Calculated properties

[RPBE on rescaled rev-vdW-DF2 geometries] Ag_Si in CoSi(100) (Co/Si-terminated, site depth 4.4 Å) (remark: the same calculation in rev-vdW-DF2 missed its lab check on pure metals; the clean slab may be magnetic): E_sub (Ag replacing Si, solid Ag and Si as references) = 3.10 eV
[r2SCAN+rVV10] polar Pca2₁ phase of ZrO2 with 6.25 cat.% Ti, unstressed, disorder represented by a single Zr30Ti2O64 quasirandom cell (remark: not checked against measurements): Hill bulk modulus, B_H = 183 GPa, polycrystalline shear modulus in the Hill approximation = 104 GPa
[CCSD(T)//ωB97X-D3(BJ)] the gas-phase dissociation GeMe2(NH2)2 → GeMe2(NH2) + NH2 (remark: not checked against measurements): bond strength (BDE, 0 K) = 3.80 eV
[ωB97X-D3(BJ)] gaseous AsMe2(SMe)⁺, doublet, cation of: (methanethiolato)dimethylarsine: q_Hirshfeld(As) = 0.43 e, net charge on each methyl ligand from Hirshfeld population analysis = 0.14 e, Hirshfeld charge on the methanethiolato ligand = 0.29 e, Hirshfeld spin population ρ_spin(As) = 0.51, Hirshfeld ρ_s per Me ligand = 0.1, Hirshfeld spin population on the methanethiolato ligand = 0.32
[PBEsol] Cl substituting for Ru at the metastable form of the coincidence interface of RuAl(110) with O-terminated α-quartz SiO2(0001), area per solute 1.26 nm², supercell with 10:6 surface cells, rotation angle 0°, in-plane strains in SiO2 of 1.1% and -1% (remark: the same calculation in r2SCAN missed its lab check; an idealized interface, with no sites tried inside the SiO2; the partner has distorted; the clean interface may be only metastable; a lower, rearranged form isn't counted; the interface was relaxed in a higher electronic state; the conductor would break within itself first; the fracture surfaces are metastable; the bare oxygen-rich face may have a lower form): Rice-Wang ΔW_sep per solute, solute retained on the cleaved RuAl surface (< 0 embrittling) = -0.80 eV
[transition-state theory on r2SCAN+rVV10] clean W(110), reaction HfCp(NMe2)3 → C11H22HfN3* + H* (by C-H scission; HfCp(NMe2)3 = (cyclopentadienyl)tris(dimethylamido)hafnium) at a full inhibitor layer of benzotriazole (bound by benzotriazole → C6H5N3*; 2.0 per nm²), 1.48 nm² surface unit cell, gas-phase pressure of 10 Pa (remark: not checked against measurements; a product has no bond to the surface, and might desorb; an unconfirmed saddle; assumes that the H is carried off; with estimated vibrations): log10(net TOF / s⁻¹) at 150 °C, without competing reactions = -4.9, log10(net TOF / s⁻¹) at 250 °C, without competing reactions = -5.4, log10(net TOF / s⁻¹) at 350 °C, without competing reactions = -5.6
[r2SCAN] reduced-density amorphous InGaZnO4 (ρ = 5.53 g cm⁻³), O atom (bonded to 2 In, 1 Ga and 1 Zn; to 1 In, 1 Ga and 1 Zn without the defect; 3.95 Å from the defect) at an O vacancy holding one H (charge -1; as H on metal; the missing O was bonded to 1 Ga and 2 Zn; nearest metals Ga at 1.8 Å, Zn at 2.1 Å, Zn at 2.6 Å, In at 2.9 Å and Ga at 3.1 Å) (remark: such values missed their lab check; a learned potential made the glass; the structure isn't a minimum in HSE06; it may ionize in a larger cell; metals trap two of the electrons, and in HSE06 such forms are almost never as stable as charge +1; includes a lasting rearrangement of the glass): C_Q (e²qQ/h) of ¹⁷O = 3.74 MHz, EFG asymmetry parameter η = 0.27
[RPBE] regular Si-O bond near the interface of Al2O3 on Si(001), 0.0 Å into the Si from interface 1, the upper (001) face of Si against Al2O3, total charge 0, reaction: Si-O + H2 → Si-H + H-O (remark: one path at one site in one model; not checked against measurements): ΔE_IS vs. neutral site + H2(g) = 0.48 eV, transition-state energy relative to the isolated neutral site and gas-phase H2 = 2.76 eV, E_FS − E(site⁰) − E(H2, gas) = 2.34 eV
[r2SCAN+rVV10 on rev-vdW-DF2 geometries] pristine (001) facet of monoclinic-phase HfO2, ordered monolayer of the sulfonic acid C18H38O3S (R-SO3H → RSO3* + H*, R = octadecyl, H* on a surface anion), molecules packed at 3.79 per nm², 1 to a cell (remark: this kind of calculation missed its lab check; such changes were mostly too negative): work function shift ΔΦ on coating (vacuum-level step, excluding band bending) = -1.27 eV
[r2SCAN-D4//ωB97X-D3(BJ)] electron-induced loss of a singly charged chlorine cation from gas-phase TiHCl leaving neutral TiH and 2 free electrons (remark: not checked against measurements): E_th (thermochemical, 0 K) = 17.88 eV
[rev-vdW-DF2] TiCp2 adsorbed on Al-terminated Al3Ti(110) (remark: a bond is so stretched that an adsorbate may be little more than its pieces; some starts fell apart, so it may be short-lived): Bader charge on the adsorbate (net) = -0.22 e, work-function difference between the surface with and without the adsorbate, one adsorbate per 1.87 nm² = -0.38 eV, maximum harmonic vibrational wavenumber of the adsorbate = 3152 1/cm
[PBE0-D3(BJ)] gas-phase reaction Ga(tBu)3 + NH3 → Ga(tBu)2(NH2) + isobutane: size of the imaginary frequency along the reaction coordinate at the transition state = 1511 1/cm, transition-state N-H bond length (bond being broken) = 1.320 Å, transition-state Ga-C bond length (bond being broken) = 2.388 Å, d(C-H) of the forming bond in the transition state = 1.433 Å, d(Ga-N) of the forming bond in the transition state = 2.001 Å
[r2SCAN+rVV10] dehydrated a-SiO2 (strained, exposed Si sites, 1.4 free OH nm⁻²), N atom (bonded to C and N) of intact adsorbed 1,2,4-triazole, adsorbate coverage of 0.69 per nm² (remark: one small patch, and a learned potential made the glass; the surface is metastable, as it has a lower form): N-C bond distance = 1.31 Å, nitrogen–nitrogen bond length = 1.36 Å, vertical distance above the highest heavy atom of the adsorbate-free surface = 1.9 Å
[HSE06 on r2SCAN+rVV10 geometries] antipolar Pbca phase of HfO2 with 12.5% of the cations replaced by La, another 6.25% by Ge and 3.12% of the O atoms removed for charge compensation, unstressed, disorder represented by a single Hf26La4Ge2O62 quasirandom cell (remark: not checked against measurements; the polar phase is strongly distorted): offset of the highest occupied level from that of the polar Pca2_1 phase, aligned at the anions = -0.08 eV, E_CBM − E_CBM(polar Pca21 phase), aligned at the anions = -0.09 eV
[optB86b-vdW] an antiparallel bilayer of H-WTe2 on H-MoTe2 midway between AbA BaB and AbA CbC stacking, sites lettered from the bottom, anions in capitals, strained to a common lattice (remark: not checked against measurements): dipole potential step (upper vacuum relative to lower vacuum) = 37.2 mV
[ωB97M-V//ωB97X-D3(BJ)] electron-impact cracking of BCl(PH3) gas to BCl⁺ + PH3 + 2e⁻ (remark: not checked against measurements; a ground state's spin is unsure; the neutral has a lower form): E_th (thermochemical, 0 K) = 9.95 eV
[HSE06 on r2SCAN+rVV10 geometries] P42/nmc tetragonal HfO2 containing 9.38% cerium on the metal sites, unstressed, disorder represented by a single Hf29Ce3O64 quasirandom cell (remark: the same calculation in r2SCAN+rVV10 missed its lab check): energy relative to the polar o-phase (Pca2_1) = 55.2 meV per formula unit
[r2SCAN+rVV10//rev-vdW-DF2] elementary step SiBrN(CH3)2* + * → SiN(CH3)2* + Br* on C54-TiSi2(111) with Si termination (remark: not checked against measurements): ΔE of reaction with adsorbates at infinite separation = 0.29 eV
[HISS] an interstitial O2 molecule in amorphous In-Ga-Zn oxide (In:Ga:Zn = 2:3:1), at a site beside a void where it rests at charge 0 as a triplet O2 molecule, with O bonded to no metal, and O bonded to no metal (remark: a learned potential made the glass; not checked against measurements, and a related check on crystals missed; one site in one model): U_eff = -0.07 eV
[transition-state theory on ωB97M-V//r2SCAN+rVV10] Si0.5Ge0.5(100)-(2×1), with one Cl on each dimer atom, reaction Cl* + SiH3Me → H* + SiH2MeCl (SiH3Me = methylsilane), 1.22 nm² cell, gas at 10 Pa (remark: r2SCAN+rVV10 missed its lab check on sticking probabilities; one random arrangement of the alloy): log10(net TOF / s⁻¹) at 150 °C, without competing reactions = -11.8, log10(net TOF / s⁻¹) at 250 °C, without competing reactions = -9.4, log10(net TOF / s⁻¹) at 350 °C, without competing reactions = -7.7, log10(net TOF / s⁻¹) at 450 °C, without competing reactions = -6.5
[PBEsol on r2SCAN geometries] tetragonal WSi2 (#139), slip by 1/2[1-11] on (110), d = 2.27 Å between the atomic planes on either side of the cut (remark: not checked against measurements): γ_usf, relaxed parallel as well as perpendicular to the slip plane = 2042 mJ/m²
[scalar-relativistic r2SCAN] system of two uncharged Zn atoms in free space, state: lowest found, ratio: interaction energy / unscreened nuclear repulsion energy (remark: not checked against measurements): interatomic screening function at 0.6 Å separation = 0.0358, interatomic screening function at 0.7 Å separation = 0.0246, interatomic screening function at 0.8 Å separation = 0.0167, interatomic screening function at 0.9 Å separation = 0.0115, interatomic screening function at 1 Å separation = 0.00783, interatomic screening function at 1.1 Å separation = 0.00530
[rev-vdW-DF2] reaction H2* → 2 H* on Al/Ni-terminated NiAl(110) precovered with 12.8 Al per nm², in-plane cell area 0.94 nm²: d(H–H) at the saddle point for the bond being cleaved = 1.10 Å, transition-state imaginary-mode wavenumber with immobile slab atoms, sign dropped = 1248 1/cm, net Bader charge on the adsorbate in the activated complex = -0.86 e, ΔZPE‡ (forward) = -0.03 eV
[optB88-vdW//r2SCAN+rVV10] clean Mo(110), bis(tert-butylimido)bis(dimethylamido)molybdenum adsorbed on a full inhibitor layer of acetylacetone (enol) (bound by Hacac → C5H7O2* + ½ H2; 3.3 per nm²), A = 1.54 nm² per cell (remark: not checked against measurements): molecular E_ads, negative for exothermic adsorption = -0.99 eV
[r2SCAN+rVV10] Al adatom on freestanding 1H-MoS2 (monolayer, ε = 2% biaxial tension) with one S vacancy on each side, nearest to each other, transition state for permeation through the layer: E_def of the sheet = 3.63 eV
[r2SCAN-D4//ωB97X-D3(BJ)] gaseous CoClBr, name: bromochlorocobalt (remark: not checked against measurements): IP_vert = 9.77 eV, ionization energy (adiabatic) = 9.73 eV, vertical EA = 2.55 eV, adiabatic EA = 2.57 eV, VDE (anion) = 2.73 eV
[r2SCAN+rVV10] clean Co(0001), (cyclopentadienyl)tris(dimethylamido)hafnium adsorbed, A = 0.84 nm² per cell (remark: crowded by its periodic images): adsorption-induced change in cell dipole moment, positive with the positive end outward = 0.92 e Å, ΔΦ = -1.96 eV, zero-point energy (ZPE) contribution to the adsorption energy = 0.05 eV, ΔS_ads (harmonic, 250 °C, 1 bar) = -282 J/(mol K)
[r2SCAN+rVV10] wurtzite GaN containing 16.7 at.% lanthanum relative to total cations, (0001) film biaxially strained by +1%, one Ga40La8N48 SQS, P reversal in 48 f.u., lowest path found, path unconstrained (remark: not checked against measurements): energy barrier to polarisation reversal, ΔE_b = 64.9 meV per formula unit
[PBE0-D3(BJ)] gaseous ZnH: μ = 0.49 D, HOMO eigenvalue = -5.47 eV, theoretical HOMO-LUMO energy gap = 3.16 eV, zero-point vibrational energy (ZPVE) = 9.4 kJ mol⁻¹, standard molar entropy S°_m(298 K) = 204 J/(mol K), strongest IR band position (harmonic) = 1575 1/cm
[ωB97M-V//ωB97X-D3(BJ)] gas-phase reaction GaCl2(PH3)⁻ (weakly bound complex) → GaCl(PH3) + Cl⁻ (remark: not checked against measurements): ΔE of dissociation at 0 K = 1.51 eV
[CCSD(T)//ωB97X-D3(BJ)] the gas-phase dissociative electron attachment e⁻ + Se(NH2)(NEtMe) → Se(NH2)⁻ + NEtMe (remark: not checked against measurements): E_th (thermochemical, 0 K) = 0.61 eV
[r2SCAN] fcc Cu, vacancy-mediated magnesium diffusion on the copper sublattice, path: the lowest for long-range travel (remark: the same calculation in PBEsol missed its lab check): migration volume (positive if pressure raises the barrier) = 1.7 Å3, strain derivative of the migration barrier for biaxial strain in the (111) plane (tensile positive), minimum over orientations = -28 meV/%, strain derivative of the migration barrier for biaxial strain in the (111) plane (tensile positive), maximum over orientations = -16 meV/%, lower limit over orientations of the slope of hopping barrier versus tensile strain, uniaxial loading along [100] = -63 meV/%, max. dE_m/dε over orientations (uniaxial stress ∥ [100], tensile ε > 0) = 39 meV/%